Calculated properties

r²SCAN+rVV10 predicts that AlMe2Cl on the clean, unpassivated IrO2(110) surface (non-dissociative adsorption, θ = 0.83 nm⁻²) (remark: the thin slab distorts; at best metastable, as a reacted form is lower in r2SCAN+rVV10) has an E_def,surf of 0.27 eV, an adsorbate preparation energy of 1.09 eV, an interaction energy of the deformed adsorbate and surface of -4.83 eV and a nonlocal dispersion contribution to the adsorption energy of -0.44 eV. r²SCAN+rVV10 gives the TaCl5 adsorption complex on OH-covered amorphous Al2O3, with 7.2 OH groups/nm² (non-dissociative adsorption, θ = 0.90 nm⁻²) (remark: one small patch, and a learned potential made the glass; the surface is metastable, as it has a lower form; a bond of the surface opens) an E_def,surf of 4.50 eV, an adsorbate preparation energy of 1.82 eV, an interaction energy of the deformed adsorbate and surface of -8.45 eV, a nonlocal dispersion contribution to the adsorption energy of -0.54 eV, a ZPE change on adsorption of 0.02 eV and a highest-frequency harmonic mode of the adsorbate of 388 1/cm. r²SCAN+rVV10 predicts that NH2/O-terminated TiN(111), O filling the next N layer, one in three O bearing H (non-dissociative adsorption, θ = 1.08 nm⁻²) (remark: an idealized termination; at best metastable, as a reacted form is lower in r2SCAN+rVV10; a bond of the surface opens) has an E_def,surf of 2.63 eV, an adsorbate preparation energy of 0.04 eV, an interaction energy of the deformed adsorbate and surface of -4.71 eV, a nonlocal dispersion contribution to the adsorption energy of 0.00 eV, a ZPE change on adsorption of 0.15 eV and a highest-frequency harmonic mode of the adsorbate of 3623 1/cm. r²SCAN+rVV10 predicts that the C2H2 adsorption complex on clean W(110) (non-dissociative adsorption, θ = 0.88 nm⁻²) has an E_def,surf of 0.11 eV, an adsorbate preparation energy of 3.75 eV, an interaction energy of the deformed adsorbate and surface of -8.85 eV, a nonlocal dispersion contribution to the adsorption energy of -0.29 eV, a ZPE change on adsorption of 0.07 eV and a highest-frequency harmonic mode of the adsorbate of 3037 1/cm.